Simulation summary

SrCa2AsN in P4/mmm
functional: HSE06
calculated direct gap Eg^dir: 1.05 eV
calculated fundamental gap including spin–orbit effects: 1.04 eV

AcPdBr in P-3m1
functional: r2SCAN+rVV10
calculated direct gap Eg^dir: 0.75 eV
calculated fundamental gap including spin–orbit effects: 0.69 eV

FeGa2S4 in I-42m
functional: r²SCAN
calculated direct gap Eg^dir: 0.84 eV

C18H20Au2N8 in P-1
functional: HSE06
calculated direct gap Eg^dir: 3.82 eV
calculated fundamental gap including spin–orbit effects: 3.72 eV
calculated minimum direct band gap with spin-orbit coupling: 3.72 eV